Compound  Space group  System  Functional  Se–Ga distance for the 3rd nearest Ga atom among the neighbors of Se and of its initial site [angstrom]  Se–Ga stretching force constant for the 3rd nearest Ga among the neighbors of Se and of its initial site [eV/Å²]
β-gallium sesquioxide  C2/m  Se_O, threefold (two octahedral Ga neighbors) O site, charge +2, Se relaxed off the site  PBEsol  2.68  2.3